Compound & Case & Method & Remark & Core-level Hf 4f7/2 binding energy (from the vacuum level of the adsorbate-free surface, calibrated to one measured line) [eV] \\
\hline
bare (-111) surface of monoclinic HfO2 & surface Hf atom (bonded to 6 O, and to C of the adsorbate; 0.8 Å below the adsorbate-free surface's top heavy atom) beside intact adsorbed InMe3, adsorption density 0.76 nm⁻² & PBEsol ΔSCF on r2SCAN+rVV10 geometries & its lab check passed, but had no case like this; its calibration, in a metal, may not carry over; less sure for a transition metal in a compound & 21.28 \\